Computed values

| Crystal | Symmetry | Theory | Remark | Result |
|---|---|---|---|---|
| UAsSe | I4/mmm | r2SCAN | doubtful; without LO-TO splitting | highest phonon wavenumber at q = 0 (without LO–TO splitting) 189 cm^-1 |
| Sn2ScBa3O9 | P-3m1 | PBEsol | - | DOS within ~0.4 eV of E_F 0.611 states/eV per atom |